Relaxed structures from a DFT study of H on O's site in a stack of amorphous HfO2 between Ru(0001) electrodes

They can include metastable forms and reference structures, such as a clean host or a free molecule. Learned potentials proposed many of the starting structures, and made any amorphous part.

A periodic cell (HHf43O85Ru75), relaxed in r2SCAN:
204
Lattice="9.7515 0 0 0.3751 9.7442 0 0.8912 0.2495 27.3937" pbc="T T T"
Ru 9.448 0.367 0.017
Ru 2.302 1.005 0.015
Ru 7.547 2.328 0.003
Ru 8.286 4.85 0.034
Ru 9.059 7.445 0
Ru 0.372 2.877 0.097
Ru 3.814 0.534 2.017
Ru 6.424 1.197 2.004
Ru 4.549 3.145 1.997
Ru 2.683 5.114 1.954
Ru 5.298 5.773 1.97
Ru 7.92 6.391 2.017
Ru 0.81 7.028 2.002
Ru 3.443 7.689 1.983
Ru 6.07 8.344 1.978
Ru 8.675 8.986 2.034
Ru 1.565 9.637 2.043
Ru 9.049 1.821 2.108
Ru 1.933 2.486 2.116
Ru 7.191 3.778 2.119
Ru 9.818 4.459 2.091
Ru 5.664 4.265 4.134
Ru 9.428 0.314 4.203
Ru 2.322 0.967 4.19
Ru 4.942 1.625 4.16
Ru 7.558 2.249 4.184
Ru 0.429 2.929 4.186
Ru 3.058 3.623 4.151
Ru 8.32 4.897 4.167
Ru 1.21 5.548 4.175
Ru 3.806 6.186 4.154
Ru 6.425 6.845 4.164
Ru 9.077 7.491 4.179
Ru 1.94 8.125 4.186
Ru 4.568 8.778 4.16
Ru 7.179 9.426 4.169
Ru 7.155 3.789 6.245
Ru 3.802 0.534 6.329
Ru 6.438 1.212 6.33
Ru 9.053 1.846 6.341
Ru 1.937 2.502 6.283
Ru 4.555 3.165 6.256
Ru 9.809 4.451 6.3
Ru 2.682 5.107 6.319
Ru 5.303 5.757 6.328
Ru 7.946 6.38 6.271
Ru 3.428 7.704 6.321
Ru 6.033 8.366 6.323
Ru 1.549 9.647 6.337
Ru 0.812 7.056 6.359
Ru 8.666 8.995 6.362
Ru 4.949 1.731 8.347
Ru 0.503 2.912 8.339
Ru 3.11 3.593 8.3
Ru 5.675 4.239 8.346
Ru 8.265 4.867 8.271
Ru 2.318 1.011 8.418
Ru 7.534 2.341 8.374
Ru 6.485 6.873 8.385
Ru 9.028 7.436 8.397
Ru 1.936 8.156 8.396
Ru 4.509 8.786 8.425
Ru 7.082 9.517 8.413
Ru 9.421 0.296 8.453
Ru 1.168 5.522 8.458
Ru 3.774 6.175 8.457
O 1.641 2.228 10.116
O 7.74 7.103 10.233
O 6.414 0.39 10.53
O 8.619 3.357 10.516
O 9.324 0.211 10.742
O 1.205 5.271 10.698
O 3.631 5.961 10.823
Hf 5.613 6.263 10.796
Hf 8.834 5.386 10.871
Hf 2.016 7.255 10.946
Hf 4.44 0.156 11.09
Hf 2.811 3.801 11.127
Hf 8.15 8.856 11.244
Hf 9.782 2.059 11.339
O 4.033 2.071 11.594
O 6.902 5.076 11.67
O 5.856 8.037 11.724
O 9.752 7.32 11.821
O 2.956 8.975 11.769
O 1.345 3.182 12.404
O 3.717 4.214 12.88
O 9.057 4.911 12.958
O 2.277 6.906 13.195
O 7.823 9.327 13.235
O 4.657 0.171 13.256
O 9.322 1.687 13.397
O 5.461 6.073 13.564
Hf 4.497 2.337 13.682
O 6.364 2.957 13.667
Hf 7.111 4.788 13.75
Hf 10.012 6.509 13.723
Hf 6.134 8.058 13.767
Hf 2.835 9.129 13.808
O 2.435 1.397 14.014
O 7.869 6.91 14.14
Hf 1.019 2.774 14.401
Hf 3.576 5.699 14.369
O 0.821 8.674 14.445
O 1.558 4.86 14.507
O 4.234 7.917 14.677
Hf 8.548 0.435 14.777
O 4.223 3.949 15.25
O 9.226 3.817 15.509
O 4.552 1.356 15.668
O 6.903 5.099 15.791
O 9.676 6.516 15.796
O 6.428 8.371 15.833
O 10.061 1.338 16.014
O 7.417 1.409 16.13
O 2.763 9.233 16.11
O 2.614 6.35 16.358
O 8.911 8.801 16.41
O 2.06 3.104 16.468
Hf 1.003 4.917 16.535
Hf 7.724 6.844 16.481
Hf 4.724 9.254 16.495
Hf 1.147 8.189 16.579
Hf 4.152 2.914 16.937
Hf 7.956 3.301 17.015
O 6.04 3.246 17.782
Hf 1.017 1.793 17.901
O 4.457 7.684 17.944
Hf 7.877 9.849 17.889
O 5.491 0.395 18.035
O 7.924 5.229 18.005
O 9.962 3.768 18.053
O 4.013 4.637 18.089
O 0.889 6.478 18.059
O 1.045 9.452 18.199
O 3.103 1.55 18.266
O 7.5 7.859 18.313
O 8.458 1.865 18.472
Hf 2.934 6.267 18.619
H 5.015 7.952 18.715
Hf 5.905 4.917 19.03
Hf 9.453 5.429 19.615
Hf 4.443 0.868 19.794
O 1.778 5 19.966
O 2.497 7.675 19.974
O 8.566 9.647 19.989
O 4.361 5.943 20.175
O 7.327 6.024 20.212
O 5.531 8.634 20.202
Hf 10.71 8.95 20.237
O 10.425 1.447 20.322
O 9.496 7.345 20.406
O 6.011 3.829 20.556
O 8.762 3.846 20.56
Hf 7.443 7.994 20.679
O 6.17 1.309 20.812
Hf 8.324 1.932 20.836
O 3.68 2.552 20.881
O 3.361 9.758 20.861
Hf 4.061 7.744 21.4
Hf 3.058 4.529 21.456
Hf 7.107 5.013 22.024
Hf 1.99 1.401 22.106
O 5.958 6.894 22.133
O 1.261 9.244 22.208
Hf 5.349 2.449 22.33
O 2.851 6.294 22.412
O 7.347 3.012 22.512
O 8.885 5.74 22.518
O 1.87 3.428 22.628
O 7.721 8.616 22.645
O 8.935 1.272 22.719
O 4.815 4.328 22.775
O 3.931 1.234 23.042
O 4.113 8.351 23.335
Hf 9.399 9.096 23.575
O 6.942 5.368 24.094
O 10.385 7.438 24.11
Hf 6.177 7.499 24.116
O 1.686 1.295 24.154
Hf 2.645 6.938 24.332
Hf 7.998 2.24 24.424
O 5.972 2.406 24.434
O 9.356 3.697 24.427
Hf 9.151 5.816 24.487
Hf 3.547 0.295 24.809
Hf 1.599 3.237 24.846
Hf 5.35 4.355 24.987
O 1.58 5.341 25.009
O 4.604 6.339 24.999
O 7.952 7.442 25.11
O 8.412 0.404 25.152
O 3.552 3.563 25.194
O 5.694 9.137 25.214
O 2.623 8.64 25.369
Ru 5.839 1.914 27.324
Ru 3.854 3.774 27.331
Ru 1.991 5.718 27.286
Ru 4.69 6.405 27.259
Ru 7.41 7.078 27.257
Ru 5.493 9.05 27.31
Ru 8.139 9.735 27.301
Ru 6.627 4.463 27.371
Ru 2.806 8.414 27.38

A periodic cell (HHf43O85Ru75), relaxed in r2SCAN:
204
Lattice="9.7515 0 0 0.3751 9.7442 0 0.8912 0.2495 27.3937" pbc="T T T"
Ru 9.479 0.322 0.029
Ru 2.337 0.964 0.024
Ru 7.587 2.288 0.031
Ru 5.783 4.173 0.007
Ru 8.323 4.806 0.038
Ru 9.087 7.395 0.02
Ru 0.417 2.829 0.094
Ru 3.846 0.49 2.029
Ru 6.456 1.147 2.027
Ru 4.584 3.099 2.021
Ru 2.72 5.074 1.973
Ru 5.332 5.732 1.987
Ru 7.955 6.345 2.034
Ru 0.843 6.989 2.021
Ru 3.476 7.648 1.992
Ru 6.102 8.3 1.986
Ru 1.602 9.594 2.05
Ru 9.09 1.783 2.117
Ru 1.965 2.444 2.124
Ru 7.23 3.733 2.122
Ru 9.852 4.409 2.096
Ru 8.708 8.939 2.051
Ru 9.461 0.268 4.218
Ru 2.355 0.92 4.203
Ru 4.975 1.575 4.174
Ru 7.59 2.204 4.201
Ru 0.465 2.88 4.205
Ru 3.089 3.576 4.169
Ru 5.704 4.221 4.151
Ru 8.353 4.849 4.192
Ru 1.244 5.501 4.189
Ru 3.843 6.138 4.172
Ru 6.461 6.794 4.179
Ru 9.102 7.437 4.197
Ru 1.973 8.079 4.198
Ru 4.603 8.729 4.181
Ru 7.21 9.375 4.187
Ru 3.833 0.478 6.347
Ru 6.466 1.145 6.348
Ru 1.975 2.448 6.308
Ru 4.592 3.108 6.272
Ru 7.191 3.731 6.279
Ru 9.842 4.396 6.324
Ru 2.716 5.059 6.329
Ru 5.34 5.702 6.347
Ru 7.972 6.323 6.327
Ru 3.467 7.648 6.331
Ru 9.09 1.788 6.357
Ru 0.837 7.002 6.37
Ru 6.067 8.302 6.354
Ru 8.696 8.944 6.378
Ru 1.576 9.596 6.353
Ru 3.148 3.543 8.308
Ru 8.329 4.758 8.34
Ru 4.97 1.665 8.361
Ru 7.538 2.265 8.378
Ru 0.55 2.859 8.363
Ru 5.695 4.168 8.354
Ru 6.517 6.806 8.415
Ru 9.065 7.385 8.401
Ru 1.971 8.109 8.385
Ru 4.54 8.722 8.445
Ru 7.124 9.449 8.432
Ru 9.438 0.221 8.487
Ru 2.34 0.962 8.451
Ru 1.209 5.47 8.459
Ru 3.827 6.111 8.498
O 1.586 2.093 10.18
O 8.69 3.463 10.304
O 7.632 7.098 10.303
O 6.449 0.277 10.524
O 1.212 5.256 10.638
O 3.649 5.867 10.784
O 9.186 0.181 10.854
Hf 8.848 5.474 10.931
Hf 2.085 7.256 10.927
Hf 5.595 6.331 11.032
Hf 4.462 0.18 11.14
Hf 2.74 3.731 11.149
Hf 9.649 2.056 11.319
O 6.883 4.924 11.547
Hf 8.076 8.741 11.546
O 4.066 2.104 11.63
O 9.872 7.331 11.661
O 2.981 8.992 11.692
O 5.81 8.166 11.839
O 1.196 3.22 12.344
O 3.51 4.17 12.964
O 9.042 4.921 12.96
O 7.899 7.127 13.133
O 5.271 6.073 13.155
O 2.23 7.005 13.164
O 4.476 0.192 13.365
O 9.183 1.788 13.41
O 7.607 9.537 13.422
Hf 7.053 4.869 13.604
O 6.263 3.086 13.739
Hf 9.977 6.65 13.693
Hf 4.397 2.386 13.761
Hf 2.859 9.211 13.78
O 2.3 1.512 13.942
Hf 6.133 7.976 13.931
Hf 0.898 2.896 14.378
Hf 3.483 5.758 14.371
O 10.424 8.746 14.407
O 1.431 4.983 14.506
O 4.199 7.832 14.733
Hf 8.454 0.538 14.844
O 6.709 6.161 15.166
O 4.256 4.147 15.308
O 8.992 3.961 15.521
O 4.387 1.503 15.709
O 9.463 6.659 15.726
O 6.408 8.647 15.911
O 2.651 9.414 15.877
O 9.962 1.519 16.039
O 7.328 1.504 16.208
O 2.411 6.48 16.306
O 1.965 3.278 16.43
O 8.875 8.914 16.539
Hf 0.796 5.071 16.554
Hf 1.143 8.307 16.568
Hf 4.592 9.326 16.554
Hf 7.561 7.043 16.761
Hf 4.046 3.069 16.965
Hf 7.977 3.266 17.135
H 5.714 6.596 17.556
O 5.99 3.368 17.746
O 7.743 5.268 17.744
Hf 1.003 1.905 17.908
Hf 7.411 0.226 17.96
O 5.407 0.521 18.041
O 3.723 8.243 17.969
O 9.902 3.839 18.085
O 3.887 4.767 18.129
O 10.543 6.506 18.148
O 1.099 9.558 18.226
O 3.033 1.713 18.286
O 8.491 1.868 18.527
O 7.461 8.072 18.532
Hf 2.918 6.532 18.562
Hf 5.874 5.1 18.869
Hf 4.389 0.892 19.766
Hf 9.623 5.482 19.98
O 1.781 4.936 20.144
O 7.282 6.089 20.137
O 4.354 6.219 20.057
O 8.571 9.733 20.097
O 2.292 7.584 20.175
O 8.416 3.896 20.35
Hf 10.698 9.062 20.275
O 10.4 1.603 20.412
O 5.535 8.842 20.428
O 9.458 7.45 20.514
O 5.559 4.111 20.629
O 6.171 1.519 20.687
Hf 7.405 8.035 20.695
O 3.203 9.78 20.743
Hf 8.311 1.967 20.853
O 3.649 2.491 20.942
Hf 3.394 4.586 21.3
Hf 3.996 7.842 21.355
Hf 6.995 5.02 21.906
Hf 2.039 1.489 22.083
O 5.961 6.902 22.137
Hf 5.368 2.421 22.349
O 8.969 5.567 22.264
O 1.257 9.366 22.257
O 3.046 6.227 22.423
O 7.342 3.054 22.479
O 2.079 3.497 22.678
O 7.721 8.6 22.736
O 8.828 1.243 22.778
O 4.887 4.287 22.925
O 4.003 1.14 23.023
O 4.083 8.347 23.354
Hf 9.441 9.079 23.616
O 10.453 7.338 23.84
O 7.055 5.397 24.017
Hf 6.288 7.52 24.091
O 1.761 1.333 24.158
Hf 9.212 5.78 24.273
Hf 2.715 6.888 24.292
Hf 8.055 2.239 24.417
O 9.434 3.69 24.387
O 6.043 2.387 24.464
Hf 1.719 3.291 24.745
Hf 3.9 9.948 24.766
Hf 5.446 4.37 24.983
O 4.685 6.338 25.017
O 1.592 5.37 25.059
O 8.102 7.419 25.074
O 8.527 0.42 25.225
O 5.715 9.11 25.222
O 3.638 3.612 25.262
O 2.545 8.586 25.36
Ru 5.874 1.874 27.338
Ru 2.028 5.685 27.313
Ru 4.731 6.373 27.268
Ru 7.451 7.029 27.264
Ru 5.52 9.014 27.311
Ru 8.175 9.692 27.323
Ru 3.899 3.741 27.359
Ru 2.833 8.372 27.381

A periodic cell (HHf43O85Ru75), relaxed in r2SCAN:
204
Lattice="9.7515 0 0 0.3751 9.7442 0 0.8912 0.2495 27.3937" pbc="T T T"
Ru 9.489 0.355 0.016
Ru 2.354 0.995 0.008
Ru 7.601 2.325 0.021
Ru 5.801 4.211 0.001
Ru 8.337 4.846 0.024
Ru 9.098 7.43 0.013
Ru 0.426 2.864 0.085
Ru 3.857 0.529 2.021
Ru 6.466 1.187 2.022
Ru 4.595 3.135 2.015
Ru 2.732 5.11 1.964
Ru 5.343 5.771 1.978
Ru 7.965 6.383 2.027
Ru 0.855 7.026 2.008
Ru 3.486 7.687 1.983
Ru 6.113 8.339 1.985
Ru 8.72 8.982 2.046
Ru 1.612 9.631 2.036
Ru 9.1 1.819 2.111
Ru 1.976 2.48 2.112
Ru 7.24 3.774 2.127
Ru 9.863 4.448 2.087
Ru 5.707 4.261 4.146
Ru 9.473 0.31 4.211
Ru 2.363 0.963 4.2
Ru 4.983 1.618 4.173
Ru 7.603 2.242 4.192
Ru 0.473 2.918 4.194
Ru 3.099 3.615 4.162
Ru 8.364 4.892 4.177
Ru 1.251 5.541 4.179
Ru 3.848 6.181 4.164
Ru 6.465 6.841 4.174
Ru 9.116 7.483 4.184
Ru 1.984 8.123 4.188
Ru 4.61 8.772 4.174
Ru 7.218 9.418 4.184
Ru 6.479 1.206 6.345
Ru 1.982 2.501 6.304
Ru 4.594 3.155 6.27
Ru 7.194 3.778 6.251
Ru 9.851 4.44 6.305
Ru 2.724 5.1 6.321
Ru 5.34 5.753 6.344
Ru 7.976 6.384 6.285
Ru 3.466 7.694 6.328
Ru 1.585 9.643 6.347
Ru 3.841 0.528 6.353
Ru 9.09 1.837 6.356
Ru 0.842 7.051 6.365
Ru 6.07 8.359 6.352
Ru 8.7 8.992 6.372
Ru 3.152 3.595 8.323
Ru 5.71 4.226 8.35
Ru 8.303 4.87 8.263
Ru 2.353 1.021 8.441
Ru 4.975 1.717 8.364
Ru 7.582 2.341 8.4
Ru 0.547 2.898 8.354
Ru 6.519 6.861 8.416
Ru 9.085 7.421 8.396
Ru 1.967 8.149 8.394
Ru 7.119 9.51 8.443
Ru 9.441 0.274 8.473
Ru 1.183 5.507 8.459
Ru 3.805 6.16 8.49
Ru 4.546 8.762 8.458
O 1.567 2.176 10.202
O 7.62 7.034 10.354
O 6.416 0.407 10.608
O 8.527 3.317 10.559
O 1.136 5.263 10.697
O 9.251 0.134 10.777
Hf 8.793 5.349 10.849
O 3.55 5.891 10.844
Hf 5.501 6.332 10.905
Hf 1.965 7.258 10.926
Hf 4.414 0.139 11.062
Hf 2.678 3.749 11.172
Hf 8.069 8.782 11.322
Hf 9.669 1.994 11.361
O 6.72 4.903 11.534
O 3.968 2.041 11.613
O 2.944 8.945 11.743
O 9.735 7.33 11.812
O 5.841 8.111 11.815
O 1.096 3.28 12.412
O 3.494 4.08 13.034
O 8.779 5.17 12.993
O 5.2 6.082 13.211
O 2.217 6.927 13.169
O 4.517 0.13 13.363
O 9.185 1.645 13.428
O 7.836 8.981 13.402
Hf 6.833 4.761 13.515
Hf 4.372 2.266 13.695
O 6.255 2.905 13.678
Hf 10.045 6.588 13.748
Hf 2.791 9.145 13.804
O 2.285 1.429 13.904
Hf 5.958 7.996 13.905
Hf 0.899 2.814 14.414
Hf 3.45 5.697 14.42
O 1.405 4.932 14.506
O 10.499 8.661 14.454
O 7.134 6.454 14.732
Hf 8.47 0.404 14.843
O 4.114 7.804 14.757
O 4.466 4.245 15.366
O 9.049 3.858 15.508
O 4.385 1.513 15.665
O 9.552 6.622 15.772
O 6.335 8.662 15.896
O 2.639 9.412 15.941
O 9.968 1.415 16.026
O 7.358 1.422 16.173
O 2.024 3.215 16.353
O 2.441 6.346 16.355
O 8.898 8.833 16.53
Hf 0.783 4.993 16.589
Hf 1.188 8.215 16.625
Hf 4.572 9.421 16.617
Hf 7.579 7.019 16.682
Hf 4.099 3.081 16.941
Hf 8.023 3.178 17.123
O 5.643 6.394 17.302
H 4.966 7.101 17.458
O 7.815 5.205 17.599
O 6.035 3.311 17.746
Hf 1.056 1.797 17.869
O 3.786 8.077 17.907
Hf 7.824 9.902 17.967
O 5.465 0.5 18.065
O 9.971 3.694 18.056
O 3.107 1.556 18.191
O 10.55 6.43 18.195
O 1.111 9.477 18.245
O 3.829 4.572 18.293
O 8.527 1.791 18.514
O 7.501 7.998 18.494
Hf 2.884 6.377 18.633
Hf 5.934 5.037 18.875
Hf 4.436 0.877 19.793
O 4.413 6.187 20.043
Hf 9.654 5.461 20.137
O 7.34 6.036 20.107
O 8.586 9.69 20.084
O 1.83 4.936 20.166
O 2.332 7.563 20.168
O 8.442 3.845 20.309
Hf 10.735 9.035 20.316
O 10.434 1.548 20.411
O 5.573 8.812 20.399
O 5.606 4.066 20.632
O 9.485 7.441 20.574
O 6.213 1.481 20.72
Hf 7.43 7.998 20.69
O 3.247 9.751 20.746
Hf 8.345 1.923 20.861
O 3.691 2.456 20.935
Hf 3.458 4.538 21.313
Hf 4.042 7.809 21.35
Hf 7.023 4.985 21.914
Hf 2.083 1.468 22.1
O 6.009 6.874 22.107
O 9.021 5.504 22.237
O 1.302 9.34 22.283
Hf 5.424 2.389 22.384
O 3.1 6.2 22.408
O 7.397 3.033 22.482
O 2.134 3.474 22.664
O 7.729 8.595 22.705
O 8.85 1.198 22.778
O 4.948 4.268 22.918
O 4.04 1.12 23.031
O 4.138 8.326 23.334
Hf 9.448 9.032 23.627
O 10.487 7.294 23.796
O 7.106 5.395 24.006
Hf 6.321 7.518 24.076
O 1.803 1.328 24.161
Hf 9.261 5.762 24.316
Hf 2.758 6.869 24.278
Hf 8.112 2.218 24.442
O 9.489 3.669 24.352
O 6.096 2.379 24.47
Hf 1.763 3.276 24.777
Hf 3.927 9.932 24.782
Hf 5.499 4.372 24.998
O 1.632 5.36 25.044
O 4.727 6.333 24.996
O 8.159 7.446 25.017
O 8.572 0.39 25.227
O 3.686 3.629 25.244
O 5.753 9.105 25.205
O 2.566 8.569 25.33
Ru 5.889 1.904 27.33
Ru 2.04 5.715 27.303
Ru 4.746 6.406 27.26
Ru 7.457 7.06 27.267
Ru 5.538 9.045 27.302
Ru 8.191 9.727 27.319
Ru 3.916 3.772 27.351
Ru 2.844 8.4 27.366

A periodic cell (HHf43O85Ru75), relaxed in r2SCAN:
204
Lattice="9.7515 0 0 0.3751 9.7442 0 0.8912 0.2495 27.3937" pbc="T T T"
Ru 9.478 0.354 0.025
Ru 2.335 0.998 0.009
Ru 7.583 2.325 0.014
Ru 8.321 4.848 0.023
Ru 9.084 7.428 0.015
Ru 0.405 2.867 0.098
Ru 3.844 0.526 2.021
Ru 6.453 1.188 2.018
Ru 4.581 3.134 2.01
Ru 2.717 5.107 1.96
Ru 5.33 5.769 1.977
Ru 7.952 6.379 2.027
Ru 0.842 7.023 2.01
Ru 3.474 7.683 1.984
Ru 6.101 8.336 1.982
Ru 8.707 8.979 2.047
Ru 1.6 9.63 2.043
Ru 9.082 1.813 2.115
Ru 1.967 2.479 2.116
Ru 7.227 3.77 2.128
Ru 9.847 4.451 2.093
Ru 5.697 4.259 4.143
Ru 9.461 0.306 4.213
Ru 2.352 0.961 4.197
Ru 4.974 1.616 4.168
Ru 7.591 2.238 4.193
Ru 0.462 2.917 4.193
Ru 3.087 3.614 4.161
Ru 8.351 4.889 4.18
Ru 1.242 5.538 4.18
Ru 3.839 6.178 4.161
Ru 6.457 6.838 4.172
Ru 9.104 7.479 4.186
Ru 1.973 8.119 4.187
Ru 4.601 8.769 4.174
Ru 7.206 9.415 4.18
Ru 3.835 0.524 6.342
Ru 6.47 1.194 6.347
Ru 1.971 2.495 6.304
Ru 4.588 3.15 6.258
Ru 7.185 3.769 6.253
Ru 9.845 4.433 6.307
Ru 2.717 5.1 6.318
Ru 5.336 5.747 6.338
Ru 7.97 6.375 6.295
Ru 3.461 7.688 6.321
Ru 6.065 8.353 6.345
Ru 1.578 9.637 6.346
Ru 9.085 1.833 6.354
Ru 0.837 7.043 6.361
Ru 8.694 8.99 6.37
Ru 3.151 3.587 8.308
Ru 5.704 4.215 8.343
Ru 8.305 4.856 8.27
Ru 2.347 1.012 8.437
Ru 4.967 1.713 8.359
Ru 7.57 2.325 8.395
Ru 0.539 2.89 8.362
Ru 6.52 6.859 8.402
Ru 9.074 7.422 8.387
Ru 1.966 8.145 8.383
Ru 4.537 8.77 8.442
Ru 7.129 9.5 8.432
Ru 9.441 0.261 8.473
Ru 1.195 5.501 8.459
Ru 3.82 6.152 8.488
O 1.589 2.11 10.185
O 7.628 7.071 10.324
O 8.623 3.33 10.427
O 6.48 0.285 10.545
O 1.205 5.227 10.668
Hf 8.835 5.379 10.828
O 3.624 5.891 10.784
O 9.226 0.123 10.891
Hf 2.06 7.256 10.897
Hf 4.472 0.167 11.037
Hf 5.584 6.317 10.952
Hf 2.731 3.718 11.123
Hf 9.683 1.995 11.351
O 6.856 4.916 11.534
Hf 8.087 8.721 11.518
O 4.044 2.053 11.661
O 9.847 7.288 11.676
O 2.979 8.972 11.718
O 5.792 8.158 11.786
O 1.22 3.176 12.392
O 3.542 4.161 12.938
O 9.014 4.888 12.957
O 5.262 6.086 13.128
O 2.214 6.999 13.208
O 7.885 7.126 13.259
O 4.479 0.131 13.42
O 7.615 9.55 13.391
O 9.185 1.762 13.465
Hf 7.022 4.86 13.553
Hf 9.956 6.576 13.634
Hf 4.396 2.36 13.748
O 6.256 3.073 13.754
Hf 6.079 8.005 13.843
Hf 2.881 9.172 13.766
O 2.311 1.47 14.007
Hf 3.499 5.72 14.327
Hf 0.906 2.856 14.401
O 1.446 4.938 14.53
O 10.386 8.746 14.471
O 4.207 7.788 14.747
Hf 8.454 0.497 14.83
O 6.599 6.07 15.21
O 4.198 4.091 15.308
O 8.998 3.941 15.562
O 4.426 1.48 15.727
O 9.462 6.618 15.703
O 6.46 8.621 15.843
O 2.693 9.327 15.946
O 9.972 1.457 16.083
O 7.341 1.48 16.235
O 2.384 6.498 16.355
O 1.954 3.259 16.524
Hf 1.117 8.276 16.541
Hf 4.629 9.265 16.499
Hf 0.814 5.032 16.571
Hf 7.636 6.988 16.562
O 8.846 8.84 16.675
Hf 4.056 3.014 16.976
Hf 7.939 3.278 17.151
O 7.513 5.308 17.681
O 5.966 3.264 17.84
Hf 7.363 0.251 17.942
O 4.232 7.899 17.914
O 5.374 0.488 18.047
Hf 0.985 1.878 17.952
O 9.811 3.858 18.098
O 3.981 4.811 18.053
O 10.511 6.472 18.155
O 1.205 9.504 18.218
O 3.032 1.702 18.328
O 7.034 7.946 18.409
O 8.463 1.852 18.527
H 6.052 8.01 18.485
Hf 2.937 6.475 18.555
Hf 5.834 4.992 19.022
Hf 4.398 0.895 19.807
Hf 9.642 5.454 20.028
O 8.509 9.653 19.978
O 1.813 4.932 20.086
O 4.355 6.106 20.12
O 2.36 7.605 20.108
O 7.299 6.066 20.157
Hf 10.714 9.034 20.254
O 10.388 1.534 20.358
O 8.482 3.85 20.398
O 5.558 8.789 20.419
O 9.448 7.446 20.466
O 5.73 3.969 20.634
O 6.187 1.436 20.751
Hf 7.413 8 20.814
O 3.245 9.761 20.769
Hf 8.3 1.92 20.867
O 3.674 2.498 20.946
Hf 3.269 4.543 21.436
Hf 4.022 7.8 21.393
Hf 7.068 4.99 21.96
Hf 2.037 1.459 22.112
O 5.991 6.889 22.163
O 1.266 9.325 22.228
O 9.002 5.59 22.264
Hf 5.385 2.415 22.383
O 2.981 6.244 22.445
O 7.368 3.022 22.501
O 2.011 3.475 22.645
O 7.746 8.608 22.733
O 8.862 1.221 22.759
O 4.898 4.298 22.884
O 3.982 1.158 23.036
O 4.09 8.343 23.352
Hf 9.468 9.069 23.64
O 10.467 7.337 23.875
O 7.086 5.367 24.038
Hf 6.286 7.511 24.142
O 1.741 1.324 24.151
O 9.447 3.675 24.352
Hf 9.247 5.773 24.358
Hf 2.727 6.901 24.352
Hf 8.068 2.233 24.455
O 6.045 2.383 24.461
Hf 3.532 0.233 24.806
Hf 1.692 3.253 24.866
Hf 5.456 4.363 25.006
O 1.602 5.344 25.026
O 4.705 6.336 24.993
O 8.116 7.438 25.052
O 8.531 0.405 25.218
O 3.639 3.617 25.215
O 5.729 9.132 25.2
O 2.537 8.625 25.346
Ru 5.869 1.904 27.331
Ru 3.898 3.772 27.341
Ru 2.027 5.72 27.298
Ru 4.728 6.405 27.259
Ru 7.444 7.065 27.263
Ru 5.524 9.045 27.306
Ru 8.174 9.727 27.322
Ru 6.672 4.458 27.389
Ru 2.829 8.402 27.373
